formula	symmetry	case	method	μ(Li) at the transition state [μ_B]	relaxation volume at the saddle point [Å³]	minimum Li-Ti distance at the transition state [Å]	minimum Li-Al distance at the transition state [Å]
Ti2AlN	P63/mmc	vacancy-mediated lithium diffusion, occupying the Al lattice site, associated with a missing Al atom	r2SCAN meta-GGA	0	4.8	2.84	2.91